Simulation summary

crystal	symmetry	case	method	remark	result
B3 beryllium sulfide	-	under biaxial strain of -1% in the (111) plane	PBEsol	-	volume 13.9 Å³ per atom
ZrTi3	Cmcm	-	mBEEF	-	density of states within about 0.2 eV of the Fermi level 1.062 states/eV per atom
Cl6LiTc	C2/m, monoclinic	-	rVV10	without LO-TO splitting	top optical phonon 350 cm⁻¹
Pb6S3SeTe2	C2/m, monoclinic	-	PBEsol	-	lowest optical phonon at the zone centre (negative if imaginary) 26.91 cm⁻¹
Al2Mn7	P-3m1, trigonal	-	LDA	-	density of states within about 0.2 eV of the Fermi level 1.079 states/eV per atom; spin polarisation near the Fermi level 57.94 %; largest spin moment on one atom 1.697 μB
Ag2Gd3Ni	P4/mmm, tetragonal	-	MACE-MPA-0 (machine-learned potential)	-	bulk modulus 65 GPa
RbLiSO4	F-43m	-	rMGGAC	doubtful	hole mass (harmonic mean over directions) 2.817 m_e
CdMg3O4	Pmmm, orthorhombic	ε = +1.5% along [100], all other strain components zero	r2SCAN	-	static permittivity 17.7
AlGaNi	F-43m, cubic	-	LDA	-	volume 14.3 Å³ per atom
Cs2Na2Mg4As3P	I4mm	at 2 GPa	r2SCAN	-	lowest optical phonon at the zone centre (negative if imaginary) 60.15 cm⁻¹; mean electronic relative permittivity 6.177; long-wavelength refractive index (mean over directions) 2.485
Ag5Al	P4/mmm, tetragonal	uniaxial [100] strain of -0.75%	HSE06	-	calculated band gap 0.00 eV
AgCuHgGeSe4	I-4	+1% biaxial strain in the (100) plane, other dimensions held	r2SCAN	-	lowest optical phonon at the zone centre (negative if imaginary) 26.99 cm⁻¹
MgCd3Pt4In4	P-43m	-	PET-OMAD-S (machine-learned potential)	-	transverse speed of sound in a polycrystal 1.348 km/s; elastic Debye temperature 164.1 K
NiSnF6	R-3	at 2.5 GPa	r2SCAN	-	net moment 0.25 μB per atom
BiSeBr	P63mc	+1.5% biaxial strain in the (0001) plane	HSE06+D3	-	strain normal to the (0001) plane -1.324 %
S2SeTeZn4	I-42m, tetragonal	-	vdW-DF-C09	-	volume 22.7 Å³ per atom
ditungsten nitride	P63/mmc, hexagonal	under biaxial strain of +3% in the (10-10) plane	r2SCAN+SOC	-	volume 12.5 Å³ per atom
CdTe6Zn5	P3m1, trigonal	-	EV93	-	mean electronic relative permittivity 7.801; long-wavelength refractive index (mean over directions) 2.793
L12 scandium trialuminide	-	-	HSE06	-	density of states within about 0.4 eV of the Fermi level 0.258 states/eV per atom
AgInS5Zn3	P1, triclinic	at 1 gigapascals	r2SCAN+SOC	-	calculated band gap 1.78 eV
MgSe3TeZn3	Amm2, orthorhombic	under biaxial strain of -1.5% in the (001) plane	r2SCAN	without LO-TO splitting	top optical phonon 295 cm⁻¹
Rh2AgZn3	Cmmm	-	HSE06	-	calculated band gap 0.00 eV
AuTi3	P4/mmm, tetragonal	-	HSE06	without LO-TO splitting	top optical phonon 264 cm⁻¹
sodium lutetium sulfide	R-3m, rhombohedral	under biaxial strain of +1.5% in the (0001) plane	HSE06	-	calculated smallest direct gap 4.364 eV